formula  system  functional  remark  initial-state Zn 1s core-level binding energy shift relative to the Zn average in the defect-free film [eV]  defect-induced initial-state shift in the Zn 1s binding energy of the same atom [eV]
a-InGaZnO₄ (cooling rate 3 K/ps)  Zn atom (bonded to 4 O; 3.04 Å from the defect) at interstitial H (charge -1; as H on metal; nearest metals In at 1.9 Å, In at 2.0 Å, Ga at 2.7 Å, Ga at 2.8 Å and Zn at 3.0 Å)  DFT (r2SCAN)  not checked against measurements; a learned potential made the glass; usually not the lowest form at this charge; without the cell's charged background, about 0.2 eV higher per unit of positive charge; with the core hole its sign may differ  -0.12  -0.08